Simulation summary

At the RPBE//rev-vdW-DF2 level, splitting of chemisorbed CH3N(CH3)CH2CH2NCH3 into adsorbed CH3N(CH3)CH2CHNCH3 and a hydrogen adatom on Al-terminated Ni2Al3(10-11) shows an activation energy (Ea) relative to the adsorbed reactant state of 1.42 eV. According to PBEsol ΔSCF on r²SCAN+rVV10 geometries, an N atom (bonded to C and W) of intact adsorbed W(NtBu)2(NMe2)2 on bare cubic TaN(100), distorted (coverage 0.65 per nm²) (remark: not checked against measurements; the thin slab distorts; the surface is metastable, as it has a lower form; the slab is probably too thin, so it may be 0.4 eV off; at best metastable, as a reacted form is lower; a bond of the surface opens) has a core-level N 1s binding-energy shift (relative to N bonded to C and W in gaseous W(NtBu)2(NMe2)2, after adding the adsorbate-free surface's work function) of -1.72 eV. According to r²SCAN on HSE06 geometries, a pair made of an Y substitutional on Hf and a Mg substitutional on Hf in m-HfO2 (charge 0, spin 1/2, about C1 symmetry, nucleus: O with 3 Hf at 2.06 to 2.12 Å, 2.56 Å from the atom with the most spin) (remark: in a test radical the isotropic part was over 25% off the all-electron value) has a ¹⁷O isotropic hyperfine coupling constant of -12.0 MHz and a uniaxial hyperfine constant b of the oxygen-17 nucleus (A∥ = a + 2b) of -10.7 MHz. According to DFT (r2SCAN), an O atom (bonded to 4 In; 3.41 Å from the defect) at an O vacancy holding one H (charge -1; as H on metal; the missing O was bonded to 4 In; nearest metals In at 2.1 Å, In at 2.1 Å, In at 2.5 Å, In at 2.6 Å and In at 2.8 Å) in amorphous phase of In-Ga-Zn-O with 3:1:1 cation stoichiometry (remark: such values missed their lab check; a learned potential made the glass; it may ionize in a larger cell; metals trap two of the electrons, and in HSE06 such forms are almost never as stable as charge +1) has an electric quadrupole coupling constant C_Q of the O-17 nucleus of -2.45 MHz and an electric-field-gradient (EFG) asymmetry η of 0.13. According to LAK on r²SCAN geometries, an In atom (bonded to 5 O; to 6 O without the defect; 2.41 Å from the defect) at an O vacancy holding one H (charge +1; as H on metal; the missing O was bonded to 3 In and 1 Ga; nearest metals Ga at 2.0 Å, In at 2.1 Å, In at 2.2 Å, In at 2.4 Å and In at 3.6 Å) in amorphous ternary oxide containing indium and gallium in a mole ratio of 3 to 1 (remark: such values missed their lab check, which had only other elements; a learned potential made the glass) has a ¹¹⁵In quadrupole coupling C_Q (eQV_zz/h) of -121 MHz. At the optB88-vdW//rev-vdW-DF2 level, the reaction ZrCpCl3(g) + 35/2 Al(CH3)3(g) → ZrAl3(s) + 23/2 AlCp(g) + 3 AlCl(g) + 105/2 H2(g) (remark: this method missed its lab check, putting depositions too far uphill) shows an electronic energy of reaction of 42.35 eV, a reaction Gibbs energy at 200 °C with all gaseous species at partial pressures of 1 bar of 12.42 eV, a reaction Gibbs energy at 300 °C with all gaseous species at partial pressures of 1 bar of 7.91 eV and a reaction Gibbs energy at 400 °C with all gaseous species at partial pressures of 1 bar of 3.33 eV. At the RPBE level, v_Nb-mediated Ti_Nb diffusion in body-centered cubic Nb (path: the lowest for long-range travel) (remark: an unconfirmed saddle) shows a migration energy barrier of 0.51 eV. According to harmonic transition-state theory on rev-vdW-DF2, H2* → 2 H* on Ir(111) with 2.5 nm⁻² of preadsorbed Me-amd (1.61 nm² cell, Me-amd: N,N'-dimethylacetamidinate) (remark: this method missed its lab check on clean surfaces' barriers; the saddle is mainly another motion than the bond's breaking) has a log10 k_fwd (s⁻¹) at 200 °C of 9.9, a log10 k_fwd (s⁻¹) at 300 °C of 10.3, a log10 k_fwd (s⁻¹) at 400 °C of 10.6, a log10 of the backward rate constant in site⁻¹ s⁻¹ at 300 °C and unit coverages of 4.6 and a log10 of the reactive sticking coefficient at 300 °C, neglecting site blocking by the layer of -2.3. According to ωB97M-V/SMD//B3LYP-D4, the reaction Si(OH)3-SiH2SiH3 + HF (Si-Si cleavage, aqueous, Si cluster model) (3 extra explicit H2O, [etchant] = 1 M, associative pathway) (remark: this method missed its lab check) has an electronic energy ΔE of the product complex referenced to the free reactants of -166.2 kJ mol⁻¹. At the DFT-PBEsol level, the band of the bend of OH bonded to Hf and Si (one mode per cell) at the reacting site after the step O-HfCl3* + MeOH → O-HfCl2(OMe)* + HCl (earlier: HfCl4 binds at O-H and loses Cl as HCl) on (101) surface of α-cristobalite SiO2 with 4.9 Q³ silanols/nm² (1.6 nm² per periodic cell) (remark: such values missed their lab check in r2SCAN+rVV10; the product may have lower forms) shows a harmonic normal-mode frequency of 1030 cm-1. According to ωB97M-V//r²SCAN+rVV10, the ligand transfer F* + SiCl4 → Cl* + SiFCl3, which hands Cl to a top In atom (originally bonded to 6 F; already with 1 Cl in place of as many F) on InF3 surface with (01-12) orientation (1.17 nm² slab cell) (remark: not checked against measurements; other bonds change too) has a ΔE_rxn (separated reactants → adsorbed products, before desorption) of -0.94 eV. According to ωB97M-V//r²SCAN+rVV10, the reaction Al* + 3 F* + 2 H2O(g) → AlF(OH)2(g) + 2 HF(g) at the added Al atom (originally bonded to 5 F) on α-AlF3 (01-12) surface with one additional AlF3 unit on it (1.92 nm² slab cell) (remark: r2SCAN+rVV10 missed its lab check on which materials etch) has a total reaction energy per atom removed of 4.22 eV. At the RPBE level, a pair made of a missing W atom and an O substitutional on Se in 2H-WSe2 (space group #194) (2H polytype, at the measured lattice, charge -3, Cs symmetry, local vibrational mode: the 3rd highest of 4) (remark: may lie within the host's longitudinal optical band) shows a mode frequency (harmonic) of 309 cm-1. At the HSE06 on r²SCAN geometries level, a metal with a share of the trapped electrons at an O vacancy holding one H (charge -1; with two electrons trapped on metals) in amorphous phase of In-Ga-Zn-O with 1:1:4 cation stoichiometry (remark: such values missed their lab check; a learned potential made the glass; some sites may ionize in a larger cell; some sites include a lasting rearrangement of the glass; most sites are probably less stable than at charge +1) shows a ⁷¹Ga QCC magnitude (C_Q), avg. of 7 sites where the metal is Ga of 23.2 MHz, a lowest gallium-71 quadrupolar coupling magnitude C_Q across 7 sites where the atom is gallium of 18.1 MHz, an upper end of the range of unsigned ⁷¹Ga quadrupole couplings C_Q at 7 such gallium sites of 31.0 MHz and a 1σ variability of the ⁷¹Ga QCC magnitude (C_Q) among 7 Ga sites of 4.7 MHz. According to r²SCAN ΔSCF on r²SCAN+rVV10 geometries, a C atom (in C12H29N3Ta; bonded to 3 H and C; 1.6 Å above the adsorbate-free surface's top heavy atom; one of 2 alike) of reacted Ta(NtBu)(NEt2)3 (split into C12H29N3Ta (on Si) and C4H10N (on Si)) on bare Si(100), with buckled dimers (p(2×2)) (coverage 0.42 per nm²) (remark: its lab check passed, but had no case like this; other products may be lower) has a C 1s binding energy (referenced to the vacuum level of the adsorbate-free surface, calibrated to one measured line) of 289.58 eV. At the BEEF-vdW on rev-vdW-DF2 geometries level, an ordered monolayer of the phosphonic acid C8H19O3P (R-PO(OH)2 → RPO3H* + H*, R = octyl, H* on a surface anion) on bare RuO2(110) (3.4 molecules per nm², 2 per cell) (remark: not checked against measurements; r2SCAN+rVV10's magnetism here may be an artefact) shows a surface work function prior to functionalisation of 5.79 eV. At the LAK on r²SCAN geometries level, an In atom (bonded to 6 O at 2.10 to 2.33 Å) in amorphous In-Zn oxide (In:Zn = 1:2) (defect-free, quenched sample 7) (remark: such values missed their lab check, which had only other elements; a learned potential made the glass) shows a ¹¹⁵In quadrupole coupling C_Q (eQV_zz/h) of 236 MHz. At the HSE06//r²SCAN+rVV10 level, the (001) surface of anatase TiO2, initially clean, following adsorption of 5.5 HBr nm⁻² (1.28 nm² slab cell) (remark: a rebuilt layer, which a real surface needn't reach; the starting surface has a lower form) shows a vacuum level shift relative to the unmodified surface, referenced to the electrostatic potential deep in the slab of 1.44 eV. At the r²SCAN+rVV10 level, ZrCp(NMe2)3 adsorbed on Ge(100)-(2×1), with one OH and one H on each dimer, and every OH on the same side of the row (molecularly adsorbed at 0.78 per nm²) (remark: at best metastable, as a reacted form is lower in r2SCAN+rVV10) shows an adsorbate net charge from Bader analysis of 0.21 e and a change in vacuum level on adsorption of -0.50 eV. According to DFT-PBEsol, the band of the Al-O stretch of OH bonded to two Al (mixed with the Al-O stretch of OH bonded to two Al and Ti; the lower in wavenumber of 2 such; one mode per cell) at the reacting site after the step O-SiMe3* + TiCl4 → O-TiCl3* + SiMe3Cl (earlier: SiMe3(NMe2) binds at O-H and loses NMe2 as HNMe2) on hydroxylated α-Al2O3(0001) with a bridging OH density of 15.3 nm⁻² (1.4 nm² per periodic cell) (remark: not checked against measurements; the product may have lower forms; less sure, as it couples to atoms that were held) has an IIR per cell (E ⊥ surface) of 14 km/mol. According to r²SCAN+rVV10 on rescaled r²SCAN geometries, interstitial Ar (Ar_i) diffusion in IrAl (space group #221) (remark: not checked against measurements; the real crystal is probably full of vacancies, unlike this ideal one; the small cell strains the interstitial, raising its energy; the small cell strains the saddle, raising its energy) has a migration energy for three-dimensional diffusion excluding zero-point energy of 0.46 eV and an activation energy for three-dimensional migration including r2SCAN zero-point energy of 0.45 eV. At the hybrid DFT (HSE06) level, a pair made of an Y substitutional on Hf and a Sc substitutional on Hf in HfZrO4 (space group #7) (polar orthorhombic phase, Hf and Zr in alternate (001) planes, charge -1, spin 1/2, about C1 symmetry, nucleus: O with 2 Zr at 2.05 to 2.17 Å and 1 Hf at 2.16 Å, 2.82 Å from the atom with the most spin) (remark: this charge is never the stable one) shows an oxygen-17 hyperfine interaction tensor eigenvalue closest to zero of -0.89 MHz, a ¹⁷O principal hyperfine coupling constant (middle by magnitude) of -1.03 MHz, a principal component of A(¹⁷O) with the largest absolute value of -8.59 MHz and a core contribution to the ¹⁷O Fermi contact term of 1.96 MHz. According to optB88-vdW//rev-vdW-DF2, the reaction O2* → 2 O* on Si-terminated ZrSi2(021) (axes c < a < b) (remark: not checked against measurements) has an energy of reaction with all species adsorbed separately of -5.07 eV. According to BEEF-vdW on rev-vdW-DF2 geometries, an ordered monolayer of the amine C18H39N (R-NH2 → RNH2*, R = octadecyl) on clean Ni(111) single-crystal surface (coverage 5.5 molecules nm⁻², 2 per surface cell) (remark: not checked against measurements) has a reaction energy per molecule relative to the uncoated surface and gas-phase molecules (negative = favorable) of -1.42 eV and a surface work function prior to functionalisation of 5.27 eV. At the DD-PBE0 on HSE06 geometries level, a Pd substitutional on Si in beta-Si3N4 (charge -1, spin 3/2, about Cs symmetry, nucleus: Si with 4 N at 1.68 to 1.75 Å, 2.96 Å from the atom with the most spin) (remark: the ground state is unsure; the isotropic part lacks core polarization) shows a ²⁹Si isotropic hyperfine coupling constant of 2.14 MHz and a b(²⁹Si) (A∥ = a + 2b) of 0.40 MHz. According to DFT-PBEsol, centrosymmetric orthorhombic Hf0.5Zr0.5O2 (Pbcn) (in-plane lattice fixed to the polar phase's (101) plane at +3% biaxial strain, most stable orientation of this phase, one Hf16Zr16O64 special quasirandom structure) (remark: not checked against measurements) has a ΔE vs. polar Pca21 film of 25.5 meV per formula unit. According to r²SCAN + T-matrix, a C substitutional on O in MgO (space group #225) (charge state +4, C relaxed off-center, resembling an interstitial–vacancy pair) (remark: not checked against measurements; the defect's scattering is probably a little low; a charged defect's resonance can depend on the cell's size) has a lowest resonance frequency in phonon scattering from the phase shifts, including broad resonances of 4.7 THz. According to G0W0@ωB97X-D3(BJ)//ωB97X-D3(BJ), gaseous AlMeCl (name: chloro(methyl)aluminium) (remark: not checked against measurements) has an EB of occupied level 1 (numbered from the HOMO, degenerate levels grouped) of 8.1 eV, an EB of occupied level 2 (numbered from the HOMO, degenerate levels grouped) of 11.2 eV, an EB of occupied level 3 (numbered from the HOMO, degenerate levels grouped) of 11.8 eV, an EB of occupied level 4 (numbered from the HOMO, degenerate levels grouped) of 12.1 eV, an EB of occupied level 5 (numbered from the HOMO, degenerate levels grouped) of 13.9 eV and an EB of occupied level 6 (numbered from the HOMO, degenerate levels grouped) of 14.4 eV. At the r²SCAN+rVV10 level, a shorted capacitor of wurtzite Al0.67Sc0.33N (0001) between Pt(111) electrodes (8 cation planes thick, ordered alloy with zigzag chains of the rarer cation, fcc Pt strained to fit the film, abrupt single-domain model, with Nb in place of the metal of the electrode's first plane at its top interface, polarized toward the top interface) (remark: not checked against measurements; an electrode reconstructed) shows a through-thickness electric field in the film (positive along P, negative against it) of -0.9 MV/cm. According to optB88-vdW//rev-vdW-DF2, the reaction CH3OH* → CH2OH* + H* on Ru(0001) precovered with 5.9 Cl per nm² (1.02 nm² cell) (remark: not checked against measurements) has an energy of reaction with all species adsorbed separately of 0.31 eV. At the G₀W₀@r²SCAN + r²SCAN+rVV10 relaxation energies level, a Pb substitutional on Al in GaAlSb2 (space group #115) (atomically ordered alloy) (remark: spin-orbit coupling matters here, and is left out; not converged with the cell's size; not checked against measurements) shows a (+/0) level relative to the valence band maximum of 1.00 eV. At the harmonic transition-state theory on r²SCAN+rVV10//rev-vdW-DF2 level, the reaction Al(CH3CH(CH2)CH3)3* → Al(CH3CH(CH2)CH3)2* + CH3CH(CH2)CH3* on Al/Sc-terminated Al3Sc(111) precovered with 2.5 (Cp) per nm² (slab cell with a surface area of 2.03 nm²) (remark: the same calculation in rev-vdW-DF2 missed its lab check on clean surfaces' barriers; the surface itself rearranges; any barrier to entering the layer is left out; may be too fast, as any rise to the separated fragments isn't counted) shows a log10 of the reactive sticking coefficient at 300 °C, neglecting site blocking by the layer of -6.2.